Computed values

crystal	symmetry	system	method	remark	result
beta-Si3N4	P63/m	Al on Si's site next to C on N's site, in its lowest form at each charge	HSE06 hybrid DFT	the supercell may bias an open shell's anisotropy; not checked against measurements	dΔE_f/dε for (001) in-plane biaxial strain (positive in tension), q = +1, εF = 0 at the VBM -310 meV/%; rate of change of the formation energy with uniaxial-stress tensile strain along [100], q = +1, Fermi energy at the valence band edge, lowest value over orientations -133 meV/%; upper limit over orientations of the formation energy vs. tensile strain slope, uniaxial stress along [100], charge +1, Fermi energy at the valence band edge -51 meV/%
silicon	-	copper in an interstitial position complexed with tin at a substitutional site, charge 0, spin 1/2, about C2v symmetry, nucleus: Si with 3 Si at 2.34 to 2.37 Å, 1 Cu at 2.44 Å and 1 Sn at 2.59 Å, 2.44 Å from the atom with the most spin, mean of 2 alike	DD-PBE0 on HSE06 geometries	probably depends on the cell's size	net unpaired spin inside the atomic Voronoi polyhedron 0.014 electrons
adsorbate-free W (110) facet	-	N atom (in C4H12N2Ti; bonded to 2 C and Ti, and to W of the surface) of the adsorbed product of the step Ti(NMe2)3* → Ti(NMe2)2* + NMe2* (earlier: Ti(NMe2)4 dissociates at its bond to NMe2), surface coverage 0.88 nm⁻²	PBEsol ΔSCF on r2SCAN+rVV10 geometries	not checked against measurements; the product may have lower forms	N 1s binding energy shift with respect to N bound to 2 C and one Ti in gas-phase TDMAT (work function of the adsorbate-free surface added) 0.57 eV
amorphous In-Zn-O with In:Zn = 1:2	-	O atom (bonded to 1 In and 3 Zn at 1.94 to 2.11 Å), no defects, quench #6	LAK on r2SCAN geometries	such values missed their lab check; a learned potential made the glass	¹⁷O QCC (C_Q) 1.64 MHz
hydroxylated m-HfO2(001) (7.6 μ-OH per nm²)	-	band of the O-H stretch of OH bonded to two Hf (4 modes per cell), supercell cross-section 1.1 nm²	r2SCAN+rVV10	such values missed their lab check in r2SCAN+rVV10	harmonic vibrational frequency (intensity-weighted average) 3819 cm^-1; fundamental frequency in the Morse oscillator model 3633 cm^-1; harmonic wavenumber after deuteration (H → D) 2780 cm^-1
Si-Si scission by F⁻(aq) (Si model cluster: SiF3-SiH2SiH3)	-	plus 3 explicit H2O, etchant conc. 1 M, proceeding associatively	ωB97M-V/C-PCM//B3LYP-D4	this method missed its lab check; the change with temperature is unreliable	log10 of the reaction rate per bond in 1/s from the Eyring equation at 80 °C with 1 M etchant 3.2
surface reaction SiH4* + Br* ⟶ SiH3* + HBr* over Si-terminated TaSi2(10-12) with 7.9 nm⁻² of preadsorbed Br	-	cell cross-section 1.53 nm^2	r2SCAN+rVV10//rev-vdW-DF2	not checked against measurements; the surface itself rearranges; it may split as it lands; the layer rearranges into a higher form than its reference, and a lower one may exist; an adsorbed state may be short-lived; the layer has a lower arrangement that the search missed; may include a further rebuilding of the surface	energy of reaction with all species adsorbed separately 0.61 eV
gas-phase conversion of In(NH2)2Cl to In(NH2)3 via protonolysis by NH3 with release of HCl	-	-	ωB97X-D3(BJ)	-	interatomic distance R(In-N) of the newly created bond in the first product 2.02 Å; Mayer bond order (MBO) of the newly formed In–N bond in the first product 1.04; first product's Hirshfeld charge on indium 0.70 e; length of the new hydrogen–chlorine bond in the second reaction product 1.28 Å; Mayer bond order of the new H-Cl bond in the second product 0.99
monoclinic ZrO2	P21/c	F on O's site next to Y on Zr's site, charge +1, spin 1/2, on the O site with 3 Zr at a mean 2.09 Å, about C1 symmetry, nucleus: F with 2 Zr at 2.13 to 2.29 Å and 1 Y at 2.23 Å, part of the defect, 2.82 Å from the atom with the most spin	r2SCAN on HSE06 geometries	-	net unpaired spin inside the atomic Voronoi polyhedron 0.002 electrons
Ga-La co-doped wurtzite AlN with 16.7% Ga and 16.7% La on the cation sites	-	zero external stress, single Al32Ga8La8N48 SQS cell, concerted ferroelectric switching via layered hexagonal geometry	r2SCAN+rVV10	this method missed its lab check; real films switch at far lower fields	Ec,int from the path's maximum slope, forward direction 41.6 MV/cm; Ec (intrinsic, max. path slope, backward) 38.3 MV/cm
HZO	Pc	titanium incorporated on the hafnium sublattice complexed with magnesium incorporated on the hafnium sublattice, ordered phase of the alloy, minimum-energy defect configuration at each q	DD-r2SCAN	the pair may not be bound; the supercell may bias an open shell's anisotropy; not checked against measurements	dΔE_f/dε for (001) in-plane biaxial strain (positive in tension), q = -3, εF = 0 at the VBM -12 meV/%; formation energy change per unit tensile strain under [100] uniaxial stress, q = -3, EF at the valence band maximum 59 meV/%
cubic Sc2O3	Ia-3	vacancy of Sc next to interstitial H, charge -2, C1 symmetry	RPBE at r2SCAN's lattice	-	H–O bond length at the defect 0.993 Å; H···A distance (A = nearest acceptor faced by the defect H, here O) 1.837 Å
bixbyite yttrium oxide	-	silicon incorporated on the yttrium sublattice complexed with aluminum incorporated on the yttrium sublattice, defect charge +1, C1 point symmetry	RPBE at r2SCAN's lattice	-	average distance between the defect Si atom and 4 neighboring O atoms 1.694 Å; average distance between the defect Al atom and 2 neighboring O atoms 1.861 Å
H_i in the interfacial region of HfO2 on Ge(001)	-	0.5 Å into the Ge from interface 2, the lower (001) face of Ge against HfO2, bonded to 1 O at charge +1, bonded to 1 O at charge -1	HISS	one site in one model; shallow levels aren't counted; its depth differs with its charge	charge state of lowest formation energy over the whole Ge band gap 1 e
gaseous InMe2(acac)	-	name: (acetylacetonato)dimethylindium	G0W0@ωB97X-D3(BJ)//ωB97X-D3(BJ)	-	binding energy of the occupied level numbered 1 from the HOMO, degenerate sets counted once 8.6 eV
the gas-phase ion-pair formation e⁻ + MgCl(NiPr2) → MgCl⁻ + NiPr2⁺ (rearranged) + e⁻	-	-	PBE0-D3(BJ)//ωB97X-D3(BJ)	not checked against measurements	Eth (thermochemical, 0 K) 6.03 eV
tungsten carbide	P-6m2	tantalum in an interstitial position	r2SCAN meta-GGA	not checked against measurements; it pushes an atom of W off its site	Ta defect formation energy (reference: elemental bulk Ta) 11.33 eV
the reaction MoH2Cp2(g) + 14 H2(g) → Mo(s) + 10 CH4(g)	-	-	RPBE//rev-vdW-DF2	this method missed its lab check, putting depositions too far uphill	ZPE-uncorrected reaction energy (electronic energies only) -13.12 eV; Gibbs free energy of reaction at 200 °C and 1 bar partial pressure of each gas -8.61 eV; Gibbs free energy of reaction at 300 °C and 1 bar partial pressure of each gas -8.15 eV; Gibbs free energy of reaction at 400 °C and 1 bar partial pressure of each gas -7.63 eV
O vacancy with added H and NH2 near the interface of SiO2 on Si(001) (model 2)	-	in the silicon, 0.8 Å away from interface 1	HSE06 hybrid DFT	one site in one model	net spin moment of the cell at charge 0 0.00 μB
rutile SnO2	P42/mnm	Ca on Sn's site, net spin 2 μB at charge +2 and 3 μB at charge +1, in a metastable form at charge +2	DD-r2SCAN	may be a broken-symmetry spin state; the spin is unsure; the carrier's state changes on the way, so the curve is extrapolated; from an extrapolated curve; such barriers missed their lab check, and real ones can be far lower	classical thermal barrier for electron capture from the 1D configuration-coordinate model, starting charge state +2 0.74 eV; Marcus barrier for electron capture in charge state +2 0.86 eV
amorphous Ga-Zn-O with Ga:Zn = 2:1	-	Ga atom (bonded to 4 O; 3.08 Å from the defect) at an O vacancy holding two H (charge 0; as two H on metals; the missing O was bonded to 2 Ga and 2 Zn; nearest metals Zn at 1.7 Å, Ga at 2.0 Å, Ga at 2.2 Å, Zn at 2.4 Å and Zn at 3.5 Å)	r2SCAN meta-GGA	not checked against measurements; a learned potential made the glass; with the core hole its sign may differ	initial-state chemical shift of the Ga 1s binding energy from its mean in the defect-free film 0.24 eV; initial-state Ga 1s core-level binding energy shift relative to the same atom in the defect-free structure -0.07 eV
gas-phase DEA reaction C2F5CH2OH + e⁻ → CF3CFCH2OH + F⁻	-	parent molecule: 2,2,3,3,3-pentafluoro-1-propanol	CCSD(T)//ωB97X-D3(BJ)	not checked against measurements	Eth (thermochemical, 0 K) 1.73 eV
amorphous In-Ga-Zn oxide (In:Ga:Zn = 1:1:2)	-	Zn atom (bonded to 4 O; 3.82 Å from the defect) at an O vacancy (charge +2; the missing O was bonded to 1 In and 2 Ga; nearest metals Ga at 1.8 Å, In at 2.4 Å, Ga at 2.7 Å, Ga at 3.2 Å and In at 3.6 Å)	r2SCAN meta-GGA	such values missed their lab check; a learned potential made the glass	⁶⁷Zn quadrupole coupling constant (C_Q) 18.8 MHz; asymmetry parameter of the nuclear quadrupole interaction 0.34
the reaction Mo((CH3)3CN)2(NH3)* → Mo((CH3)3CNH)((CH3)3CN)(NH2)* on Mo/N-terminated β-Mo2N(001)	-	-	r2SCAN+rVV10//rev-vdW-DF2	the same calculation in rev-vdW-DF2 missed its lab check; the program warned about an electronic state	reaction barrier measured from the adsorbed reactant 0.95 eV
clean (100)-oriented TiN surface	-	C atom (bonded to 2 H, C and Si) of intact adsorbed Si(nPr)(OMe)3, surface coverage 0.56 nm⁻²	r2SCAN ΔSCF on r2SCAN+rVV10 geometries	not checked against measurements	initial-state part of the C 1s shift (relative to C bonded to 2 H, C and Si in gaseous Si(nPr)(OMe)3, after adding the adsorbate-free surface's work function) 0.06 eV
Ti(CH3)Cl3* → Ti(CH2)Cl3* + H* on the Si/Ti-terminated C54-TiSi2(131) surface (lattice parameters a < b < c)	-	-	RPBE//rev-vdW-DF2	this method puts whole depositions too far uphill	energy of reaction with all species adsorbed separately -0.04 eV
clean (10-10)-oriented AlN surface	-	O atom (bonded to C; one of 2 alike) of intact adsorbed W(CO)6, surface coverage 1.08 nm⁻²	r2SCAN+rVV10	at best metastable, as a reacted form is lower; a bond of the surface opens	O-C bond distance 1.14 Å; height h above the top non-H atom of the adsorbate-free slab 5.3 Å
single Pt atom adsorbed on free-standing pentagonal PdSe2 monolayer	-	-	HSE06 hybrid DFT	the same atoms are lower as another defect; such sites, shapes and spins missed their lab check	net magnetic moment from spin at q = +1 1 μB; nearest-neighbor Pt–Se distance in charge state +1 2.31 Å; net atomic charge of Pt from Bader analysis, charge state +1 0.01 e; net magnetic moment from spin at q = 0 0.0 μB; nearest-neighbor Pt–Se distance in charge state 0 2.33 Å; net atomic charge of Pt from Bader analysis, charge state 0 -0.01 e
amorphous In-Zn-O with In:Zn = 2:1	-	In atom (neighbours O at 2.11, 2.20, 2.20 and 2.23 Å; H at 1.80 Å; nearest metal In at 3.14 Å; 1.8 Å from the defect) at an O vacancy holding one H (charge +1; as H on metal; the missing O was bonded to 3 In and 1 Zn; nearest metals In at 2.3 Å, In at 2.4 Å, In at 2.4 Å, Zn at 2.7 Å and In at 2.9 Å)	r2SCAN meta-GGA	not checked against measurements; a learned potential made the glass; the structure isn't a minimum in HSE06; includes a lasting rearrangement of the glass; without the cell's charged background, about 0.2 eV higher per unit of positive charge; with the core hole its sign may differ	initial-state chemical shift of the In 1s binding energy from its mean in the defect-free film 0.36 eV; initial-state In 1s core-level binding energy shift relative to the same atom in the defect-free structure 0.00 eV
amorphous In-Ga-Zn-O (In:Ga:Zn = 5:1:3)	-	O atom (bonded to 2 In and 1 Ga; 3.23 Å from the defect) at an O vacancy (charge +2; the missing O was bonded to 2 In and 2 Zn; nearest metals Zn at 1.8 Å, Zn at 2.0 Å, In at 2.4 Å, In at 2.4 Å and Ga at 3.1 Å)	LAK on r2SCAN geometries	such values missed their lab check; a learned potential made the glass; includes a lasting rearrangement of the glass	¹⁷O QCC (C_Q) 4.22 MHz
near-interfacial V_O defect with one F atom added, a-La2O3 on a-SiO2	-	a-La2O3 side of interface 1, d = 3.1 Å	HISS	one site in one model; shallow levels aren't counted	most stable defect charge state with the Fermi energy at the amorphous La2O3 valence-band edge 1 e; most stable charge state when EF lies at the CBM of a-La2O3 -1 e
gaseous GaCl2(hmds)	-	name: (bis(trimethylsilyl)amido)dichlorogallium	ωB97M-V//ωB97X-D3(BJ)	-	Ga 4s weight in the excess-electron MO of the relaxed anion 33 %; Ga 4p weight in the excess-electron MO of the relaxed anion 28 %; Cl 3p weight in the excess-electron MO of the relaxed anion 21 %; N 2p weight in the excess-electron MO of the relaxed anion 7 %; excess-electron MO fraction outside the free atoms' occupied AO shells (optimized anion) 6 %; RMS radius of the excess-electron orbital in the relaxed anion 2.1 Å